{"compound": "polar orthorhombic (space group No. 29) HfO2 with Si on 6.25% of cation sites and uncompensated V_O on 1.56% of the O sublattice", "system": "zero stress, single Hf30Si2O63 SQS, homogeneous polarization switching via the tetragonal phase", "method": "HSE06 on r2SCAN+rVV10 geometries", "remark": "the tetragonal structure is distorted", "calculated band gap (at the transition state) [eV]": 2.63}
{"compound": "Cp overlayer on the (111) face of platinum", "system": "1.29 nm² surface supercell", "method": "r2SCAN+rVV10//rev-vdW-DF2", "remark": "not checked against measurements; at best metastable in rev-vdW-DF2; a forced packing, past saturation", "mean formation energy per adsorbate (3.9 per nm², against CH4(g) and H2(g)) [eV]": 5.56}
{"compound": "amorphous indium zinc oxide (5:1 In:Zn) with one O replaced by N", "system": "mean over sites, EF = Ec, versus ½N2 and ½O2", "method": "DFT-HSE06", "remark": "a learned potential made the glass; not checked against measurements, and a related check on crystals missed", "formation energy (charge +1) [eV]": 4.73, "formation energy (charge -1) [eV]": 4.50}
{"compound": "dissociative electron ionisation of an isolated RuHCl3 molecule giving neutral RuHCl2, Cl⁺ and 2 outgoing electrons", "method": "PBE0-D3(BJ)//ωB97X-D3(BJ)", "remark": "not checked against measurements; a ground state's spin is unsure", "thermochemical threshold energy at 0 K [eV]": 15.39}
{"compound": "one Ir atom on free-standing monolayer h-BN with a four-atom hole (one N and its three neighbours) whose 6 rim atoms each carry one H", "system": "at the transition state for passing through", "method": "r2SCAN+rVV10", "deformation energy of the sheet [eV]": 1.06}
{"compound": "Ni2Al3", "space_group": "P-3m1, trigonal", "system": "Al on Ni's site paired with one Ni vacancy", "method": "RPBE", "remark": "the same calculation in r2SCAN missed its lab check on diffusion in compounds", "effective formation energy (stoichiometric crystal at 300 °C) [eV]": 1.04}
{"compound": "the reaction HCN* → CH* + N* on Al-terminated γ-TiAl(110)", "method": "harmonic transition-state theory on RPBE//rev-vdW-DF2", "log10 of the forward rate constant in s⁻¹ (200 °C)": 7.2, "log10 of the forward rate constant in s⁻¹ (300 °C)": 8.3, "log10 of the forward rate constant in s⁻¹ (400 °C)": 9.1, "log10 of the backward rate constant in s⁻¹ (300 °C, per site at unit coverages)": -2.3, "log10 of the reaction probability per collision from the gas (300 °C)": 0.0}
{"compound": "amorphous In-Ga oxide (In:Ga = 1:2)", "system": "O atom (bonded to 1 In and 3 Ga; 2.56 Å from the defect) at an O vacancy holding one H (charge +1; as H on metal; the missing O was bonded to 2 In and 2 Ga; nearest metals Ga at 1.8 Å, Ga at 2.2 Å, In at 2.3 Å, In at 2.7 Å and Ga at 3.5 Å)", "method": "LAK on r2SCAN geometries", "remark": "such values missed their lab check; a learned potential made the glass; includes a lasting rearrangement of the glass", "quadrupole coupling C_Q of ¹⁷O [MHz]": -2.52}
{"compound": "cubic dysprosium(III) oxide", "system": "B dopant on an O site (B(O))", "method": "r2SCAN with HSE06 band edges", "remark": "an unsure finite-size correction; a charge may not be stable; such peaks were too low in GaN", "emission peak if radiative (electron capture at charge +4) [eV]": 1.40}
{"compound": "elementary step CH4* → CH3* + H* on CH3-precovered Rh(111) (7.9 CH3/nm²)", "system": "1.01 nm² surface supercell", "method": "optB88-vdW//rev-vdW-DF2", "remark": "the same calculation in rev-vdW-DF2 missed its lab check on clean surfaces' barriers; the barrier may be too high, as the path starts above the reactants' lowest state; the layer rearranges into a higher form than its reference, and a lower one may exist; the search may have missed a lower arrangement of the layer", "activation barrier from the adsorbed reactant [eV]": 1.53, "energy of the transition state relative to the gas-phase reactant [eV]": 1.36, "energy of the transition state less that on the clean surface, both relative to the gas [eV]": 0.83}
{"compound": "amorphous Ga-Zn oxide (Ga:Zn = 2:1)", "system": "O atom (bonded to 2 Ga and 1 Zn; 3.20 Å from the defect) at an O vacancy holding two H (charge +2; as one H on metal and a hydroxyl; the missing O was bonded to 3 Ga; nearest metals Ga at 1.6 Å, Ga at 2.0 Å, Ga at 2.7 Å, Ga at 3.4 Å and Ga at 3.4 Å)", "method": "DFT-r2SCAN", "remark": "such values missed their lab check; a learned potential made the glass; includes a lasting rearrangement of the glass", "quadrupole coupling C_Q of ¹⁷O [MHz]": 5.68, "field-gradient asymmetry η": 0.51}
{"compound": "SiBrI2* → SiBrI* + I* on the Si-terminated (10-11) surface of hexagonal MoSi2", "method": "RPBE//rev-vdW-DF2", "remark": "not checked against measurements; the surface itself rearranges", "reaction energy (each species adsorbed separately) [eV]": -0.81}
{"compound": "Al2Ti", "space_group": "Cmmm, orthorhombic", "system": "Ti on Al's site paired with one Al vacancy, with b the longer of the a and b axes", "method": "r2SCAN + transition-state theory with r2SCAN vibrations", "remark": "this method missed its lab check on diffusion in compounds; uses lower magnetic states in which it wasn't relaxed", "log10 of the defect's own diffusion coefficient in cm²/s at 300 °C (along c)": -14.2}
{"compound": "4H-carborundum", "space_group": "P63mc, hexagonal", "system": "C self-interstitial (C(i)), 4H polytype, charge -1, Cs symmetry, local vibrational mode: the 4th highest of 4, in a phonon gap", "method": "DFT-r2SCAN", "remark": "its lab check passed, but had no case like this", "isotope shift of the harmonic wavenumber (¹³C in place of ¹²C at the defect's C) [cm-1]": -6.2}
{"compound": "gas-phase reaction Ru(chd)(CO)2 + SiH(OSiH3)3 → RuH(Si(OSiH3)3)(chd)(CO)2", "system": "second reactant: a molecular model of a hydride; surface modeled: silica; chd: 1,3-cyclohexadiene", "method": "ωB97X-D3(BJ)", "Hirshfeld charge on the Ru in the first reactant [e]": 0.30, "H-Si distance (reacting bond in the second reactant) [Å]": 1.47, "H-Si Mayer bond order (reacting bond in the second reactant)": 0.97}
{"compound": "F on O's site in amorphous InGaZnO4 of low density (5.53 g/cm³)", "system": "at an O site originally bonded to Ga at 1.85 Å, Zn at 1.87 Å, Zn at 1.97 Å, Fermi level at the conduction band minimum, against ½F2 and ½O2", "method": "HSE06 (relaxed in HSE06)", "remark": "a learned potential made the glass; not checked against measurements; one site in one model; includes a lasting rearrangement of the glass; the glass itself moved as HSE06 relaxed it", "formation energy (charge -1) [eV]": 0.35}